- 4H-SiC [P63mc], Au on Si's site, 4H polytype, charge -2, spin 1/2, on the hexagonal site of Si, about Cs symmetry, nucleus: Au with 4 C at 2.14 to 2.17 Å, part of the defect and with the most spin: DD-PBE0 on HSE06 geometries (remark: transition-metal guests' couplings missed their lab check; the orbital term is left out, and may be large) isotropic part of the ¹⁹⁷Au hyperfine tensor -54.5 MHz, b(¹⁹⁷Au) (A∥ = A_iso + 2b) 20.2 MHz